First-principles data

According to r2SCAN, Y3IrAl3Sn2 (No. 189) has an electric field gradient V_zz at Y of 2.60 ×10²¹ V/m², an Y quadrupolar asymmetry parameter η_Q of 0.46, an electric field gradient V_zz at Al of -2.98 ×10²¹ V/m², an Al quadrupolar asymmetry parameter η_Q of 0.18, an Al quadrupolar coupling magnitude of 10.6 MHz and a maximum aluminum nuclear quadrupole resonance (NQR) frequency of 3.15 MHz.